DFT results

reaction Mo(PhEt)2* → Mo(cyclo[C(CHCH3)CHCHCHCHCH])(PhEt)* + H* on Mo(110) precovered with 9.1 O per nm², 1.75 nm² cell, PhEt: ethylbenzene | harmonic transition-state theory on r2SCAN+rVV10//rev-vdW-DF2 (remark: the same calculation in rev-vdW-DF2 missed its lab check on clean surfaces' barriers) | log10(k_rev/s⁻¹) at 300 °C, per site at unit coverages: -9.5
reaction Ru(cymene)(tmm)* → Ru(cyclo[C(C(CH3)2)CHCHC(CH3)CHCH])(tmm)* + H* on Ru(0001), cymene: p-cymene, tmm: trimethylenemethane | harmonic transition-state theory on RPBE//rev-vdW-DF2 | log10(k_rev/s⁻¹) at 300 °C, per site at unit coverages: -10.1 | common logarithm of the reaction probability per molecule striking the surface from the gas at 300 °C: -16.9